First-principles data

| crystal | symmetry | system | method | remark | result |
|---|---|---|---|---|---|
| diamond cubic Si | Fd-3m | substitutional arsenic (AsSi), +1 charge state, 1 × 10²⁰ defects per cm³, excluding phonon scattering by free carriers | r2SCAN + T-matrix and Boltzmann transport | this method missed its lab check on dopants that give free carriers | lattice thermal conductivity κ_L at 200 K 154 W/m·K; lattice thermal conductivity κ_L at 400 K 76.8 W/m·K; lattice thermal conductivity κ_L at 600 K 51.9 W/m·K |
| non-crystalline In–Ga–Zn oxide with [In]:[Ga]:[Zn] = 1:1:4 | - | In atom (bonded to 5 O; to 6 O without the defect; 2.42 Å from the defect) at an O vacancy (charge +2; the missing O was bonded to 2 In and 2 Zn; nearest metals Zn at 2.4 Å, In at 2.4 Å, In at 2.4 Å, Zn at 2.9 Å and Zn at 3.4 Å) | r2SCAN | not checked against measurements; a learned potential made the glass; without the cell's charged background, about 0.2 eV higher per unit of positive charge; with the core hole its sign may differ | initial-state In 1s binding energy relative to the average for indium in the defect-free film 0.79 eV; initial-state In 1s core-level binding energy shift relative to the same atom in the defect-free structure 0.40 eV |
| reaction MoCp(NH)* → Mo(NH)* + (Cp)* on Mo/N-terminated β-Mo2N(001) | - | - | r2SCAN+rVV10//rev-vdW-DF2 | this method puts whole depositions too far uphill; the program warned about an electronic state | ΔE_rxn (species adsorbed separately) 1.45 eV |
| the gas-phase dissociative ionization e⁻ + Ta(NEt)Cl3 → Ta(NEt)Cl2⁺ + Cl + 2 e⁻ | - | - | PBE0-D3(BJ)//ωB97X-D3(BJ) | not checked against measurements | thermodynamic energy threshold E_thr at 0 K 12.60 eV |
| β-Si3N4 | P63/m | iron in an interstitial position (Fe_i), total spin moment of 2 μB in the -2 charge state and 1 μB in the -3 charge state | HSE06 | the same atoms are lower as another defect; may be a broken-symmetry spin state | generalised configuration coordinate offset ΔQ between the -2 and -3 charge states 2.38 amu^½ Å; largest single-atom relaxation between charge states -2 and -3 0.25 Å |
| the reaction SiH3CH3* → SiH2CH3* + H* on Si-terminated TaSi2(10-12) | - | - | harmonic transition-state theory on r2SCAN+rVV10//rev-vdW-DF2 | the same calculation in rev-vdW-DF2 missed its lab check on barriers; a reactant or product has no intact minimum | log₁₀(k_−1/s⁻¹), reverse step, per site with θ = 1 for each reacting adsorbate, T = 300 °C 6.6 |
| TiCpCl3 adsorbed on Si-terminated C49-TiSi2(021) (axes a < c < b) | - | - | r2SCAN+rVV10//rev-vdW-DF2 | the same calculation in rev-vdW-DF2 missed its lab check on binding energies | harmonic ΔG_ads at 200 °C, 10 Pa 0.58 eV; harmonic ΔG_ads at 300 °C, 10 Pa 0.85 eV; harmonic ΔG_ads at 400 °C, 10 Pa 1.11 eV |
| Ge-I | - | vacancy-hydrogen pair (V_Ge–H_i), total spin moment of 0 μB in the -1 charge state and 1 μB in the -2 charge state | DD-r2SCAN + one-dimensional multiphonon theory with HSE06 coupling | the spin is unsure; depends on the cell's size; other routes probably dominate; such values missed their lab check badly, and real capture can be far faster | electron capture cross-section σ_n at 300 K via direct multiphonon emission, defect charge q = -1 before capture 9.3e-21 cm² |
| a-ZrO2 on a-SiO2 | - | Si atom (bonded to 4 O at 1.58 to 1.64 Å; 5.3 Å into the amorphous SiO2 from the interface) in a stack | PBEsol ΔSCF on HSE06 geometries | atoms' shifts narrowly missed their lab check; one small model of the interface; the frozen core made Si's shifts 12% too large in test molecules | Si 2p XPS peak shift towards higher binding energy from the average position inside the amorphous SiO2 0.00 eV; initial-state component of the silicon 2p chemical shift from the mean peak position inside the amorphous SiO2 0.00 eV; Si 2p final-state shift vs. the mean BE inside the a-SiO2 layer 0.00 eV |
| rutile-phase TiO2 doped substitutionally with 1 La in place of Ti and interstitially with 1 H per 16 formula units | - | space group P1, fully optimized lattice, most stable atomic arrangement found | PBEsol | not checked against measurements; the rutile cell is partly reconstructed; the rutile cell can't hold a distortion that may lower it | softest optical mode frequency at Γ (49 atoms per cell, LO-TO splitting not included) 43 1/cm; Gamma-point frequency of the top optical branch (49-atom cell, nonanalytic term omitted) 3147 1/cm |
| InGaZnO4 | P2/m | substitutional nitrogen on the oxygen site (NO), cation-ordered cell, O site with 3 In + 1 Zn neighbours and average bond length 2.12 Å, M = 0 μB at charge +5, M = 1 μB at charge +4 | HISS | it has rearranged away from the named sites; an unsure charge correction; such values missed their lab check | Franck–Condon energy E_FC in final charge state +5, from the ground-state geometry of initial charge state +4 1.63 eV; Huang–Rhys factor S for relaxation in charge state +5 from the geometry of charge state +4 50; energy of the effective phonon mode at charge +5, 1D configuration coordinate for the +5/+4 transition 29 meV; Franck–Condon energy E_FC in final charge state +4, from the ground-state geometry of initial charge state +5 1.75 eV; Huang–Rhys factor S for relaxation in charge state +4 from the geometry of charge state +5 52; energy of the effective phonon mode at charge +4, 1D configuration coordinate for the +5/+4 transition 31 meV |
| C2H4 on Pt(111) | - | - | RPBE//rev-vdW-DF2 | the same calculation in rev-vdW-DF2 missed its lab check | adsorption energy ΔE_ads (exothermic negative) -0.72 eV; formation energy relative to CH4(g) and H2(g) 1.71 eV |
| monoclinic HfO2 | P21/c | Ni on Hf's site, net spin 2 μB at charge -2 and 1 μB at charge -3 | DD-r2SCAN | one vibration describes it poorly; from an extrapolated curve; such values missed their lab check | Huang–Rhys factor S for relaxation in charge state -3 from the geometry of charge state -2 72 |
| gas-phase dissociative electron attachment e⁻ + GaCpMe → GaCp + CH3⁻ | - | - | r2SCAN-D4//ωB97X-D3(BJ) | not checked against measurements | thermodynamic energy threshold E_thr at 0 K 0.40 eV |
| gas-phase silylation Ni(acac)2 + SiH4 → Ni(SiH3)(acac) + Hacac | - | Hacac: acetylacetone (enol), acac: acetylacetonate | ωB97M-V//ωB97X-D3(BJ) | not checked against measurements; a ground state's spin is unsure | enthalpy of reaction at 298 K 151.0 kJ mol⁻¹; ΔG_rxn (100 °C, 1 bar) 131.3 kJ mol⁻¹; ΔG_rxn (200 °C, 1 bar) 125.9 kJ mol⁻¹; ΔG_rxn (300 °C, 1 bar) 120.5 kJ mol⁻¹; ΔG_rxn (400 °C, 1 bar) 115.1 kJ mol⁻¹ |
| thermal ALD cycle RhH(PF3)4 → purge → Al(CH3)3 → purge for RhAl on the Al/Rh-terminated (110) surface of RhAl | - | doses: 10 Pa for 2 s then 100 Pa for 10 s, with 5 s purges | a mean-field microkinetic model on rev-vdW-DF2 (worse than guessing on published processes) | this model missed its lab check; growth from the precursor alone may be false; saturation is unsure, as dense layers rebuild the surface; no growth of RhAl, with solid C favoured; that may be false, as this functional puts deposition too far uphill; not yet steady | net number of Al atoms deposited per unit area per cycle at 300 °C 0.00 atoms/nm²; net number of Rh atoms deposited per unit area per cycle at 300 °C 0.00 atoms/nm²; net number of Al atoms deposited per unit area per cycle at 400 °C 0.022 atoms/nm²; net number of Rh atoms deposited per unit area per cycle at 400 °C 0.00 atoms/nm² |